{"formula": "AuInTe₂", "case": "point defect Vac_Au (q = 0) in a sheet, 32 atoms per supercell", "xc": "HSE06 hybrid DFT", "ionization potential [eV]": 5.76}
{"formula": "MgHfAs2", "sg": "R3m", "case": "(11-20) surface, 9.5 Å film", "xc": "optB88-vdW", "density of states within about 0.2 eV of the Fermi level [states/eV per atom]": 0.207}
{"formula": "MgCdS2", "case": "(010) film, about 13 Å thick, with Sn for the outermost Mg", "xc": "r2SCAN meta-GGA", "ionization potential [eV]": 3.99}
{"formula": "WMoSn", "sg": "I4/mmm", "case": "Mn substituting for Mo, 1 in 10", "xc": "r2SCAN+SOC", "density of states within about 0.4 eV of the Fermi level [states/eV per atom]": 0.390}
{"formula": "ordered Ga₀.₇₅Al₀.₂₅P₀.₅As₀.₅", "sg": "Pm", "case": "point defect Al_Ga (q = 0) (site 2 of 3), 32-atom supercell, elemental reference states", "xc": "r2SCAN+D4", "formation energy [eV]": -0.34}
{"formula": "Sc₆As₂PSb₂Bi", "sg": "C2/m", "xc": "HSE06 hybrid DFT", "density of states within about 0.4 eV of the Fermi level [states/eV per atom]": 0.139}
{"formula": "Pd₂Au₂Bi(1 0 0) surface", "sg": "P4/mbm", "case": "7.2-Å-thick slab", "xc": "r2SCAN+SOC", "remark": "doubtful: it includes the strain energy of another functional's geometry", "surface energy [J/m2]": 0.76}
{"formula": "FrLiMgTe2", "sg": "I-4m2", "case": "(100) surface, 6.9 Å film", "xc": "r2SCAN+D3(BJ)-ATM", "remark": "doubtful: the cells may differ in a second way, such as a distortion that only some of them made, so their differences needn't come from the stated change", "electron affinity [eV]": 2.73}